Simulation summary

substitutional P on the Si sublattice at the (211) twin boundary in C11b MoSi2, solute replacing Si at 2.0 Å from the GB plane, coverage of 1 atom per 0.85 nm²
functional: r²SCAN
remark: not checked against measurements
segregation energy relative to a substitutional site in bulk MoSi2 (negative = favorable segregation): -0.02 eV